Q: What does r2SCAN give for TaSr2O4 (I4/mmm)?
A: The E_form is -3.09 eV atom⁻¹.

Q: What does r2SCAN give for ordered PuAs0.75P0.25 (Pm-3m) (+1% (001) biaxial strain) (remark: doubtful: the cells may be in different spin or electronic states, so their differences needn't come from the stated change)?
A: The DOS within ~0.2 eV of EF is 0.860 states/eV per atom, the spin polarization near EF is 99.06 %, the highest spin moment of any atom is 4.762 μB and the energy difference ΔE with respect to the unstrained lattice is -4.133 meV per atom.

Q: What does PBEsol give for MgNi2Ga (Pm-3m)?
A: The volume per atom is 12.7 Å³ per atom.

Task: estimate the r2SCAN result for Pd4Zr2HfAs4 (Pm).
Answer: spectral reflectance at 589 nm 51.69 %, refractive index at a wavelength of 589 nm 3.868, extinction coefficient k at 589 nm 2.885, refractive index at a wavelength of 193 nm 1.873 and extinction coefficient k at 193 nm 1.917